First-principles data

We ran r2SCAN on the (100) surface of HfN$_{2}$Ti$_{2}$ (Immm, orthorhombic) (7.7 Å film) and found that its density of states within about 0.2 eV of the Fermi level is 0.806 states/eV per atom.
We ran r2SCAN on Bi substituting for Ge in Fe$_{2}$Ge$_{2}$Th (I4/mmm, tetragonal) (1 in 10) and found that its substitution energy is 1.99 eV.
We ran LDA on OSrY (P-1, triclinic) and found that its density of states within about 0.4 eV of the Fermi level is 0.752 states/eV per atom.
We ran PBEsol on a neutral Mg vacancy (next to 12 Mg) in Mg14InBi (P-6m2) (48-atom cell, from the pure elements) (remark: doubtful) and found that its formation energy is 0.82 eV.
We ran HSE06 on Cd$_{4}$SeTe$_{3}$ (Cm, monoclinic) and found that its formation energy is -0.61 eV/atom.
When AgCuS$_{6}$ (C2/m, monoclinic) is calculated with r2SCAN+D3(BJ), the formation energy is -0.10 eV/atom.
We ran DD-r2SCANH on Zn3AsPO8 (P1) and found that its median energy of the optical transitions is 14.61 eV.
We ran r2SCAN on SnTe$_{5}$ (P2/m, monoclinic) and found that its formation energy is -0.04 eV/atom.
We ran r2SCAN on In substituting for Sn in Ga$_{2}$MgN$_{4}$Sn (I-42m, tetragonal) (1 in 4) and found that its lattice constant a is 4.627 Å, its lattice constant c is 9.453 Å, its mean distance from the doped site to its 4 nearest neighbours is 2.136 Å and its change in volume per atom is 0.357 %.
When SiGeS4 (P21) is calculated with rVV10, the volume is 23.9 Å³/atom.
When cubic KRbCoF<sub>6</sub> (F-43m, No. 216) is calculated with PBEsol (remark: doubtful), the formation energy is -2.29 eV/atom.
We ran HSE12s on the (100) surface of Pd$_{3}$Rh (I4/mmm, tetragonal) (7.7 Å film) and found that its density of states within about 0.2 eV of the Fermi level is 0.429 states/eV per atom, its spin polarisation near the Fermi level is -71.97 % and its largest spin moment on one atom is 1.793 μB.